DFT results

Calculations on the aqueous species Ba(C4H4O6)(OH)(H2O)5⁻ (dodecahedral, singlet, ligand bound by 2 carboxyl O, protonated at alcohol O ×2; ligand, in any protonation state: L-tartrate) with B3LYP-D4/C-PCM with 12 explicit outer waters yield a Ba–O(ligand carboxyl) bond distance (mean) of 2.812 angstrom, an average Ba–O(hydroxide) bond length of 2.699 angstrom, a mean bond length ⟨Ba–O_w⟩ of 2.887 angstrom, a total number of HBs donated to the outer solvating waters of 7 and a count of accepted hydrogen bonds from outer-sphere water of 10.